SnGe$_3$ (P6$_3$mc), (0001) plane strained biaxially by +1%, remaining dimensions unchanged by PBEsol (remark: without LO-TO splitting) => highest optical phonon frequency at Γ 252 1/cm
Sr3SnTi2O9 (Cmmm) by PBEsol => hole effective mass (harmonic mean over directions) 1.180 m_0
Ca2ZrPbO6 (P4/mmm) by TPSS => formation energy from the elements -2.37 eV/atom
AcH$_2$ (Fm$\bar{3}$m) by r2SCAN => lowest Γ-point phonon frequency excluding acoustic modes (imaginary reported as negative) 784.5 1/cm
WMo$_3$O$_{12}$ (Pm) by PBE (remark: doubtful: it includes the strain energy of another functional's geometry) => formation energy from the elements -1.95 eV/atom
SnSi$_3$ (Pmn2$_1$), strained +3.6% in shear between [010] and [100] by r2SCAN => mean nearest-neighbor separation 2.404 Å, minimum distance from Si to its nearest neighbors 2.347 Å, longest Si bond length in the first coordination shell 2.606 Å
CuLi$_2$F$_3$ (Immm), under 4.5 GPa by PBEsol => electron effective mass 0.71 m_0
In2Ag3Ge2 (C2/m) by PET-OMat-S (machine-learned potential) (remark: doubtful) => lowest Γ-point phonon frequency excluding acoustic modes (imaginary reported as negative) 20.87 1/cm